We ran binary-encounter-Bethe (BEB) theory on G0W0 levels//ωB97X-D3(BJ) on gaseous Nb(NMe2)3 (name: tris(dimethylamido)niobium) (remark: not checked against measurements) and found that its peak electron-impact TICS is 33.8 Å² and its energy of the electron-impact ionisation cross-section maximum is 70 eV.
We ran r2SCAN on interstitial Zr ($\mathrm{Zr_{i}}$) in Ta$_4$N$_5$ (I4/m, no. 87) (remark: not checked against measurements; it pushes an atom of Ta off its site) and found that its solution energy of Zr relative to bulk Zr is -0.72 eV.